## phase III KNO3
hybrid DFT (HSE06) results
theoretical E_gap: 5.18 eV

## Yb7Au3 in No. 186
DFT (r2SCAN) results
net magnetization: 0.00 μB per atom

## KNi2ScO6 in No. 12, temperature: 300
Boltzmann equation in PET-MAD, on a structure that the potential relaxed and DFT didn't results
wave-like tunneling fraction of κL at room temperature from the Boltzmann transport equation with a machine learning potential: 3 %
4ph share of the total scattering rate of heat-carrying phonons at room temperature (phonon BTE with an ML potential): 10 %
MFP below which phonons contribute 50% of κ_lat at room temperature (ML potential, BTE): 13.7 nm

## La2TiO4S in No. 44
DFT (r2SCAN) results
average volume per atom: 18.1 Å³ per atom